Calculated properties

isolated system of one neutral neon atom and one neutral rhodium atom, lowest-lying state found, measured from the free-atom dissociation limit by scalar-relativistic MP2 (remark: not checked against measurements) → interaction energy (0.25 Å apart) 5202.3 eV, interaction energy (0.3 Å apart) 3386.4 eV, interaction energy (0.35 Å apart) 2322.5 eV, interaction energy (0.4 Å apart) 1662.9 eV, interaction energy (0.45 Å apart) 1218.2 eV, interaction energy (0.5 Å apart) 891.1 eV
gas-phase dissociative ionization e⁻ + c-C4H8 → C4H7⁺ (SMILES [CH]1CCC1) + H + 2 e⁻, parent molecule: cyclobutane by ωB97M-V//ωB97X-D3(BJ) → thermochemical threshold energy at 0 K 11.05 eV
interstitial H near the interface of amorphous Al2O3 on amorphous InGaZn4O7, 4.4 Å into the amorphous InGaZn4O7 from interface 2, bonded to 1 O at charge +1, bonded to 1 In + 1 Zn at charge -1, Fermi level at the VBM of amorphous InGaZn4O7, against H2 molecules by HISS (remark: one site in one model; its depth differs with its charge; not checked against measurements) → formation energy (charge -1) 3.89 eV
V2N (divanadium nitride) [P-31m, #162], Al_i migration by r2SCAN meta-GGA → Bader charge of Al (in the lowest state) 0.53 e, magnetic moment of Al (in the lowest state) 0.0 μB, relaxation volume (in the lowest state) 17.3 Å³, shortest Al-V distance (in the lowest state) 2.19 Å